Task: estimate the ωB97X-D3(BJ) result for the exchange reaction NbHCl$_4$(g) + AlH$_3$(g) → NbH$_2$Cl$_3$(g) + AlH$_2$Cl(g).
Answer: d(Nb-Cl) for the reacting bond of reactant 1 2.25 Å, Mayer bond order (MBO) of the reactive Nb–Cl bond in the first reactant 1.14, q(Nb) (Hirshfeld, reactant 1) 0.70 e, internuclear distance of the reacting Al–H bond in the second reactant 1.59 Å, second-reactant Mayer bond order for the Al–H bond that undergoes reaction 0.95 and Hirshfeld charge on Al in the second reactant 0.49 e